Calculated properties

| formula | space group | method | remark | result |
|---|---|---|---|---|
| AcOCl | P4/nmm | r2SCAN | - | hole self-trapping energy 0.58 eV; depth of the in-gap state of the self-trapped hole 1.57 eV |
| rhombohedral LaAlO3 | - | r2SCAN | - | hole self-trapping energy 0.35 eV; depth of the in-gap state of the self-trapped hole 1.19 eV |
| Cs2ThCl6 | Fm-3m | r2SCAN+rVV10 | - | hole self-trapping energy 0.92 eV; depth of the in-gap state of the self-trapped hole 2.98 eV |
| CaGeCl4 | C2 | r2SCAN+rVV10 | - | hole self-trapping energy 0.77 eV; depth of the in-gap state of the self-trapped hole 2.00 eV |
| rhombohedral LaOF | - | r2SCAN | - | hole self-trapping energy 0.62 eV; depth of the in-gap state of the self-trapped hole 2.08 eV; activation energy for hole hopping 0.15 eV |
| PbThF8 | P-1 | r2SCAN+rVV10 | - | hole self-trapping energy 1.89 eV; depth of the in-gap state of the self-trapped hole 4.08 eV |
| Rb2MgCl4 | I4/mmm | r2SCAN+rVV10 | - | hole self-trapping energy 0.92 eV; depth of the in-gap state of the self-trapped hole 2.60 eV |
| RbCl | Pm-3m | r2SCAN+rVV10 | - | hole self-trapping energy 0.81 eV; depth of the in-gap state of the self-trapped hole 2.59 eV |
| Mg4HgCl10 | R-3m | r2SCAN+rVV10 | - | hole self-trapping energy 0.45 eV; depth of the in-gap state of the self-trapped hole 1.24 eV; activation energy for hole hopping 0.17 eV |
| KTaO3 | Pm-3m | r2SCAN | - | hole self-trapping energy 0.33 eV; depth of the in-gap state of the self-trapped hole 1.26 eV |
| Y3AlO6 | Cmc2_1 | r2SCAN | - | hole self-trapping energy 0.62 eV; depth of the in-gap state of the self-trapped hole 1.93 eV |
| Cs2CaMgCl6 | P-3m1 | r2SCAN+rVV10 | - | hole self-trapping energy 0.84 eV; depth of the in-gap state of the self-trapped hole 2.59 eV |
| titanite-type CaSi2O5 | - | r2SCAN | - | hole self-trapping energy 1.07 eV; depth of the in-gap state of the self-trapped hole 2.49 eV |
| RbAlMo2O8 | P-3m1 | r2SCAN | - | hole self-trapping energy 0.37 eV; depth of the in-gap state of the self-trapped hole 1.22 eV |
| Y2O2BrCl | P4mm | r2SCAN+rVV10 | - | hole self-trapping energy 0.40 eV; depth of the in-gap state of the self-trapped hole 1.24 eV |
| scheelite-type PbWO4 | I4_1/a | r2SCAN | - | hole self-trapping energy 0.21 eV; depth of the in-gap state of the self-trapped hole 1.23 eV |
| AlHF2 | Cc | r2SCAN+rVV10 | - | hole self-trapping energy 1.35 eV; depth of the in-gap state of the self-trapped hole 4.25 eV |
| RbBO2 | R-3c | r2SCAN | - | hole self-trapping energy 0.78 eV; depth of the in-gap state of the self-trapped hole 1.93 eV |
| Ba(BrO3)2 | C2/c | r2SCAN | - | hole self-trapping energy 0.87 eV; depth of the in-gap state of the self-trapped hole 2.53 eV |
| Cs4Li3F7 | P321 | r2SCAN | - | hole self-trapping energy 1.18 eV; depth of the in-gap state of the self-trapped hole 3.90 eV |
| KSiBO4 | I-4 | r2SCAN | - | hole self-trapping energy 0.75 eV; depth of the in-gap state of the self-trapped hole 1.90 eV |
| Sr3CdF8 | Pm-3m | r2SCAN+rVV10 | - | hole self-trapping energy 1.49 eV; depth of the in-gap state of the self-trapped hole 4.39 eV |
| BaPbTi2O6 | P4mm | r2SCAN | no self-trapped carrier was found | hole self-trapping energy 0.00 eV |
| LiSiBO4 | I-4 | r2SCAN | - | hole self-trapping energy 1.11 eV; depth of the in-gap state of the self-trapped hole 2.72 eV |
| BaHf(BO3)2 | R-3 | r2SCAN | - | hole self-trapping energy 0.75 eV; depth of the in-gap state of the self-trapped hole 2.02 eV |
| TaOF3 | Cmcm | r2SCAN+rVV10 | - | hole self-trapping energy 0.83 eV; depth of the in-gap state of the self-trapped hole 2.75 eV; activation energy for hole hopping 0.16 eV |
| Ca(OH)I | Pnma | r2SCAN+rVV10 | - | hole self-trapping energy 0.29 eV; depth of the in-gap state of the self-trapped hole 1.30 eV |
| Cs4Sb2O5 | Cm | r2SCAN | - | hole self-trapping energy 0.46 eV; depth of the in-gap state of the self-trapped hole 1.24 eV |
| LaYAl2O6 | Pmn2_1 | r2SCAN | - | hole self-trapping energy 0.52 eV; depth of the in-gap state of the self-trapped hole 1.50 eV |
| MgWO4·H2O | C2/c | r2SCAN | - | hole self-trapping energy 0.74 eV; depth of the in-gap state of the self-trapped hole 2.77 eV |
| Na3AlBr6 | C2 | r2SCAN+rVV10 | - | hole self-trapping energy 0.70 eV; depth of the in-gap state of the self-trapped hole 2.09 eV |
| Rb2LiYF6 | Fm-3m | r2SCAN | - | hole self-trapping energy 1.70 eV; depth of the in-gap state of the self-trapped hole 4.77 eV |